First-principles data

V2RuPt (Pmmm), 1 + 1 superlattice
functional: SCAN+rVV10
near-Fermi-level density of states (DOS, window half-width ≈ 0.4 eV): 1.088 states/eV per atom

Ir2Si (Pnma)
functional: PBEsol
near-Fermi-level density of states (DOS, window half-width ≈ 0.4 eV): 0.487 states/eV per atom

ZrSn (Cmcm)
functional: PBEsol
near-Fermi-level density of states (DOS, window half-width ≈ 0.4 eV): 0.490 states/eV per atom

Mn2CoGa (F-43m)
functional: LAK
remark: doubtful: the run may have ended in a false, metastable or unconverged electronic or spin state
near-Fermi-level density of states (DOS, window half-width ≈ 0.4 eV): 0.742 states/eV per atom
spin polarization near the Fermi level: -48.28 %
maximum local spin moment: 3.720 μ_B

Co4Al4GaGe (P-3m1), 1 + 1 superlattice
functional: rSCAN
near-Fermi-level density of states (DOS, window half-width ≈ 0.4 eV): 0.672 states/eV per atom

VCoGe2 (P4/nmm)
functional: GAM
near-Fermi-level density of states (DOS, window half-width ≈ 0.4 eV): 0.867 states/eV per atom

antiperovskite Sc3InC
functional: vdW-DF-cx
near-Fermi-level density of states (DOS, window half-width ≈ 0.4 eV): 0.322 states/eV per atom

CoRhIn4 (Pmmm), 1 + 1 superlattice
functional: LDA
near-Fermi-level density of states (DOS, window half-width ≈ 0.4 eV): 0.605 states/eV per atom

La2CoPdGe4Si2 (P4mm), 1 + 1 superlattice
functional: HISS+SOC
near-Fermi-level density of states (DOS, window half-width ≈ 0.4 eV): 0.264 states/eV per atom

Ba2MgZnN (P4/mmm)
functional: r²SCAN
near-Fermi-level density of states (DOS, window half-width ≈ 0.4 eV): 0.632 states/eV per atom

MnGaB (C2/m)
functional: PBEsol
near-Fermi-level density of states (DOS, window half-width ≈ 0.4 eV): 0.407 states/eV per atom
modulus of rigidity (Hill average): 119.5 GPa
polycrystalline Young's modulus (Hill): 299.3 GPa
maximum zone-centre vibrational frequency of the computational cell: 938.7 cm^-1
isotropic Poisson ratio (VRH): 0.253
polycrystalline longitudinal elastic wave velocity vl: 7.019 km/s

PtMn2Ni2 (P4/m), 1 + 1 superlattice
functional: r²SCAN
near-Fermi-level density of states (DOS, window half-width ≈ 0.4 eV): 0.613 states/eV per atom
spin polarization near the Fermi level: -19.92 %
maximum local spin moment: 3.830 μ_B

YFeC2 (Cc)
functional: HSE06
near-Fermi-level density of states (DOS, window half-width ≈ 0.4 eV): 0.274 states/eV per atom

ordered Ta2In0.5Ga0.5 (C2/m)
functional: r²SCAN
near-Fermi-level density of states (DOS, window half-width ≈ 0.4 eV): 0.729 states/eV per atom

Nb2Mo4Co3Ru3 (Pmm2), 2 + 2 superlattice
functional: SOGGA11
near-Fermi-level density of states (DOS, window half-width ≈ 0.4 eV): 1.097 states/eV per atom
spin polarization near the Fermi level: -0.67 %
maximum local spin moment: 0.203 μ_B

ordered CoSi0.5Ge0.5 (Pm), 4 + 4 superlattice
functional: HSE06
near-Fermi-level density of states (DOS, window half-width ≈ 0.4 eV): 0.283 states/eV per atom